First-principles data

[r2SCAN meta-GGA] non-crystalline In–Ga–Zn oxide with [In]:[Ga]:[Zn] = 1:3:6, Zn atom (bonded to 4 O; 3.46 Å from the defect) at an O vacancy with one H 3.6 Å away (charge -1; as H on metal; the missing O was bonded to 4 Zn; the metals nearest to the vacant site are Zn at 1.6 Å, In at 1.6 Å, Zn at 1.9 Å, Zn at 3.3 Å and Zn at 3.5 Å) (remark: such values missed their lab check; a learned potential made the glass; metals trap two of the electrons, and in HSE06 such forms are almost never as stable as charge +1): quadrupole coupling C_Q of ⁶⁷Zn = 19.9 MHz, field-gradient asymmetry η = 0.40
[r2SCAN meta-GGA] amorphous oxide of In and Zn in the atomic ratio 2:1, In atom (bonded to 5 O; 3.57 Å from the defect) at an O vacancy (charge 0; the missing O was bonded to 3 In and 1 Zn; nearest metals In at 1.2 Å, In at 2.2 Å, In at 2.4 Å, Zn at 2.6 Å and In at 3.6 Å) (remark: such values missed their lab check, which had only other elements; a learned potential made the glass; it may ionize in a larger cell): quadrupole coupling C_Q of ¹¹⁵In = -131 MHz, field-gradient asymmetry η = 0.83
[TASK on r2SCAN+rVV10 geometries] orthorhombic (Pca2_1) Hf0.5Zr0.5O2(001) ferroelectric capacitor with Ta-terminated TaN(111) electrodes at zero bias, tFE = 10 cation layers, ordered cations, B1-TaN strained to the FE lattice, abrupt monodomain model, P vs. cubic fluorite (remark: the same calculation in r2SCAN+rVV10 missed its lab check; an electrode reconstructed; includes any change in the interface's bonding): change in the electron barrier on polarization switching (pointing away from the electrode minus toward it) = -0.89 eV
[HSE06 at r2SCAN's lattice] HfZrO4 [Pc], Ta on Hf's site next to interstitial H, polar orthorhombic phase, Hf and Zr in alternate (001) planes, charge -1, C1 symmetry, local vibrational mode: the 3rd highest of 3: harmonic wavenumber = 1016 cm-1
[r2SCAN meta-GGA] beta-Si3N4 [P63/m], O on N's site next to a vacancy of N, on the N site with 3 Si neighbours at a mean 1.73 Å and the N site with 3 Si neighbours at a mean 1.74 Å, net spin 0 μB at charge -2 and 1 μB at charge -3 (remark: such barriers missed their lab check, and real ones can be far lower): classical capture barrier from the configuration-coordinate curves (electron capture at charge -2) = 0.04 eV, Marcus capture barrier (electron capture at charge -2) = 0.04 eV
[transition-state theory on rev-vdW-DF2//r2SCAN+rVV10] otherwise clean GaAs(111)A-2×2, reaction AsH2C(CH3)3(g) + Cl* → AsHC(CH3)3* + HCl(g) (exchange with a surface group; the molecule's H atom bonds to the surface group's Cl atom, and the rest of the molecule stays on the surface) at a surface Ga atom, a neighbouring As bears H, 1.66 nm² cell (remark: not checked against measurements; the barrier may be largely the molecule's release from another site; the products lie above the transition state): log10 of the rate constant of crossing the barrier in s⁻¹ (from the adsorbed state, 400 °C) = 2.9, log10 of the rate constant of crossing the barrier in s⁻¹ (from the adsorbed state, 550 °C) = 4.8, log10 of the rate constant of crossing the barrier in s⁻¹ (from the adsorbed state, 700 °C) = 6.1
[HSE06 hybrid DFT] an O vacancy near the interface of orthorhombic HfO2(100) on amorphous SiO2, 2.1 Å into the amorphous SiO2 from interface 2, at a site bonded to 2 Si (remark: one site in one model): net spin moment (charge state 0) = 0.00 μB, shortest distance across the vacancy, Si-Si (charge state 0) = 2.40 Å
[r2SCAN+rVV10] hydroxylated (-111) surface of monoclinic HfO2 with 2.3 terminal and 2.3 bridging OH groups per nm², N atom (in C9H16HfN2; bonded to 2 C and Hf, and to Hf of the surface; N-C 1.38 to 1.47 Å, N-Hf 2.30 Å, N-surface Hf 2.37 Å) of the adsorbed product of the step O-Hf(C5H5)(NMe2)2* + O → O-Hf(C5H5)(NMe2)(NMeCH2)* + OH (earlier: HfCp(NMe2)3 binds at O-H and loses NMe2 as HNMe2), at a coverage of 0.76/nm² (remark: the product may have lower forms): height above the adsorbate-free surface's top heavy atom = 0.6 Å
[RPBE] C diffusion along the Σ5 (310)[001] symmetric tilt grain boundary in fcc Au (remark: the same calculation in r2SCAN missed its lab check): migration barrier of the interstitial C (along [001]) = 0.56 eV, migration barrier of the interstitial C (along [1-30]) = 0.63 eV
[HISS] interstitial O near the interface of amorphous ZrO2 on amorphous Al2O3, 0.2 Å into the amorphous Al2O3 from interface 2, bonded to 1 Al + 1 O + 2 Zr at charge 0, bonded to 1 Al + 2 Zr at charge -2, Fermi level at the VBM of amorphous ZrO2, against O2 molecules (remark: one site in one model; not checked against measurements): formation energy (charge 0) = 0.70 eV, formation energy (charge -1) = 3.73 eV
[HSE06 hybrid DFT] stibnite antimony trisulfide [Pnma], interstitial zinc (Zn_{i}) (remark: a further charge may be stable; a lower state may be missing; this method missed its lab check): highest stable charge = 2 e, lowest stable charge = 0.00 e
[PBEsol on r2SCAN geometries] orthorhombic zirconium disilicide (ZrSi2) [Cmcm], antimony dopant on a zirconium site (SbZr), element-rich limits at μi = μi(pure element) or where a vacancy formation energy reaches zero, other compounds neglected (remark: not checked against measurements): solution energy (Zr-rich, Sb from bulk Sb) = 5.19 eV, solution energy (Si-rich, Sb from bulk Sb) = 2.91 eV
[r2SCAN+rVV10] H-covered Si(111) with one adatom bound to each topmost Si, etch step (*Si)GeBr3 + HBr(g) → *SiH + GeBr4(g) (HBr breaking the last Ge-Si back bond), computational cell spanning 1.15 nm² in the surface plane (remark: this method missed its lab check on barriers): activation barrier (from the adsorbed state) = 2.10 eV, transition-state energy (relative to the separated reactants) = 1.86 eV, reverse barrier (from the adsorbed products) = 2.15 eV, overall barrier (largest rise from any state to a later one, desorption included) = 2.10 eV
[r2SCAN+rVV10] α-cristobalite SiO2(101) surface with 4.9 single silanols/nm², etch step (*O)SiF2(CH3) + HCl(g) → *OH + SiClF2(CH3)(g) (HCl breaking the last Si-O back bond), computational cell spanning 1.63 nm² in the surface plane (remark: this method missed its lab check on barriers): activation barrier (from the adsorbed state) = 1.21 eV, transition-state energy (relative to the separated reactants) = 0.85 eV, reverse barrier (from the adsorbed products) = 0.76 eV, overall barrier (largest rise from any state to a later one, desorption included) = 1.21 eV
[PBEsol (partly with r2SCAN force constants) + T-matrix and Boltzmann transport] α-alumina, interstitial fluorine (F_{i}), +1 charge state, 1 × 10²⁰ defects per cm³, excluding phonon scattering by free carriers (remark: the same calculation in r2SCAN missed its lab check on dopants that give free carriers; the defect's scattering is probably a little low): mean phonon-defect scattering rate (2 THz) = 2.6 ns⁻¹, mean phonon-defect scattering rate (3 THz) = 21 ns⁻¹, mean phonon-defect scattering rate (4 THz) = 190 ns⁻¹, mean phonon-defect scattering rate (6 THz) = 140 ns⁻¹, mean phonon-defect scattering rate (8 THz) = 120 ns⁻¹, mean phonon-defect scattering rate (12 THz) = 140 ns⁻¹
[RPBE//rev-vdW-DF2] AlI3* → AlI2* + I* on Al/Cu-terminated θ-CuAl2(101): activation barrier from the adsorbed reactant = 0.04 eV, energy of the transition state relative to the gas-phase reactant = -0.87 eV
[HSE06 on r2SCAN geometries] InGaZnO4 (R3m) with Tl on 25% of the Zn sites (3.1×10²¹ cm⁻³), crystal with Ga and Zn in separate layers, periodic array of neutral dopants, at the undoped r2SCAN lattice, no spin-orbit coupling (remark: not checked against measurements; its carriers are neither clearly free nor bound): shift of the valence band edge on doping (aligned at the host's cores) = -0.188 eV, spectral weight kept by the valence band edge = 81 %, share of the valence band edge on Tl = 2.9 %
[r2SCAN meta-GGA] molybdenite (molybdenum disulfide) [P63/mmc], tantalum dopant on a molybdenum site neighboring a sulfur vacancy (TaMo–VS), 2H polytype, at the measured lattice, charge -1, atom: S with 2 Mo at 2.38 Å and 1 Ta at 2.41 Å, 2.4 Å from the defect (remark: the vacancy's electrons may be shared out unevenly): Bader charge of S (ground state) = -0.75 e, change in the Bader charge of S (from the perfect crystal) = -0.13 e
[DFT (PBEsol)] Mn diffusion in bulk hcp Ru (remark: the same calculation in r2SCAN missed its lab check): activation energy including any defect formation = 5.26 eV
[r2SCAN on r2SCAN+rVV10 geometries] pristine C54 TiSi2(001), Si atom (in C3H9Si; bonded to 3 C, and to Si of the surface) of reacted SiMe3F (split into C3H9Si (on Si and Ti) and F (on Ti)), at a coverage of 0.64/nm² (remark: the thin slab distorts; the surface is metastable, as it has a lower form; other products may be lower): Bader charge of Si (ground state) = 2.00 e, Bader charge of Si (with the core hole, counting its charge) = 0.98 e, adsorbate's gain of Bader electrons with the core hole (which overstates the charge transfer) = 0.93
[HISS] oxygen vacancy in amorphous In–La–O (In:La = 5:1) (remark: a learned potential made the glass; leaves out levels buried in the valence band; some of its traps are shallow in r2SCAN, and may ionise in a larger cell): standard deviation over sites of the filled Kohn-Sham defect level (charge 0) = 0.49 eV
[RPBE on rescaled r2SCAN geometries] cubic intermetallic OsAl [Pm-3m], free-standing (110) slab, 0.64 nm thick,, conduction along [1-10] at 300 K, 3 atomic planes thick (remark: not checked against measurements): ballistic conductance per width = 8.57 G₀/nm, ballistic conductance per cross-sectional area = 1.03 ×10¹⁵ S/m², ratio to the bulk's ballistic conductance per area = 0.775, ratio to the bulk's conductivity (at the same constant relaxation time) = 0.552
[DFT (PBEsol)] (2×2)-O/Ir(111), 0.25 ML in fcc hollow sites, band of the C-H stretch of CH2 bonded to two C (the 2nd highest in wavenumber of 3 such; one mode per cell) at the reacting site after the step Ru(EtCp)2 → C14H17Ru* + H* (Ru(EtCp)2 dissociates at a C-H bond of an ethyl's CH3), cell covering 1.0 square nanometres (remark: such values missed their lab check in r2SCAN+rVV10; the product may have lower forms): harmonic wavenumber = 2652 cm-1
[DFT (PBEsol)] cubic ruthenium aluminide (RuAl) [Pm-3m], randomly distributed Ar_Ru substitutional defects, defect-to-lattice-site ratio 6.1:100, corresponding to 12% of the ruthenium positions (remark: many defects may have changed form on relaxing): density = 7.17 g/cm³, volume change from the perfect crystal with as many sites (uncertain by 0.5 points or more) = 5.8 %